Mg-site Sc in MgPt3O6 in Cmmm (1 in 4) was studied in PET-OMat-S (machine-learned potential), where its substitution energy E_sub equals -2.32 eV.
Within PBEsol, Y-site Ti in Mg2YAg in Cmcm (1 in 8) is found to have a substitution energy E_sub of 1.77 eV.
Within PET-OMAD-S (machine-learned potential), Mg7CdSi4 in P-43m is found to have a bulk modulus B_0 of 53 GPa.
Within LDA, the (110) face of TaWGe2Si2 in P4/mmm (11.6 Å film) (remark: doubtful) is found to have a density of electronic states g(E) within roughly 0.2 eV on either side of the Fermi level of 0.592 states/eV per atom.
Within r2SCAN, MgY3Ag4 in P4/mmm is found to have a unit-cell parameter a of 5.018 angstrom and a unit cell dimension c of 7.168 angstrom.
Within r2SCAN, Mg-site Cd in CaMg2Au2 in I4/mmm (1 in 10) is found to have a unit-cell parameter a of 4.234 angstrom, a unit cell dimension c of 12.43 angstrom, an average distance from the impurity site to the 8 nearest atoms of 2.887 angstrom and a per-atom volume change ΔV/V_0 of 0.220 %.
Within HSE06, the (110) face of Sr4CaTe5 in I4/mmm (13.1 Å film) is found to have an electron affinity (EA) of 2.41 eV.
A neutral Hf antisite on the vanadium site in Hf2VS4Se2 in P-3m1 (36-atom cell) was studied in rVV10, where its density of electronic states g(E) within roughly 0.4 eV on either side of the Fermi level equals 0.259 states/eV per atom, its spin polarisation near the Fermi level equals 61.99 %, its net magnetic moment of the simulation cell (spin only) equals 3.201 μB and its largest single-site spin moment (m_max) equals 1.199 μB.
Re substituting for Ag in chalcopyrite AgAlS2 in I-42d (1 in 8) was studied in WC (remark: doubtful: it includes the strain energy of another functional's geometry), where its substitution energy E_sub equals 4.48 eV.
Within PBEsol+DMFT, Al-site Si in MnAl2 in Fddd (25% Si) (remark: doubtful: the cells may differ in a second way, such as a distortion that only some of them made, so their differences needn't come from the stated change) is found to have a largest screened d-shell local moment in the paramagnetic phase of 1.324 μB and a largest instantaneous d-shell magnetic moment of 2.308 μB.
Within PBEsol, a neutral vanadium antisite on the Mg site in Mg2VO3 in C2/m (48-atom cell) is found to have a net magnetic moment of the simulation cell (spin only) of 1 μB and a largest single-site spin moment (m_max) of 1.993 μB.
Within r2SCAN, Fe2Ir in Cmcm (remark: not the ground state; doubtful) is found to have a total magnetic moment per atom of 1.85 Bohr magnetons per atom.
Ge-site Cr in dinickel germanide in P6_3/mmc (25% Cr) was studied in r2SCAN, where its unit-cell parameter a equals 3.994 angstrom, its unit cell dimension c equals 5.012 angstrom, its average distance from the impurity site to the 11 nearest atoms equals 2.535 angstrom and its per-atom volume change ΔV/V_0 equals 0.348 %.
KBiSeTe in R3m was studied in PET-OMAD-S (machine-learned potential), where its modulus of rigidity (Hill average) equals 17.20 GPa, its Hill Young's modulus E_H equals 43.27 GPa, its elastic tensor component C11 equals 55.59 GPa, its elastic tensor component C12 equals 16.64 GPa, its elastic tensor component C13 equals 19.29 GPa and its elastic tensor component C33 equals 46.71 GPa.
The (100) surface of Pd5In2Ge in Pbam (11.2 Å film) was studied in rev-vdW-DF2, where its density of electronic states g(E) within roughly 0.2 eV on either side of the Fermi level equals 0.376 states/eV per atom.
Within PBEsol, the (11-20) face of La2PdNiSb2 in P-6m2 (4.5 Å film) is found to have a γ_surf of 1.06 J m⁻².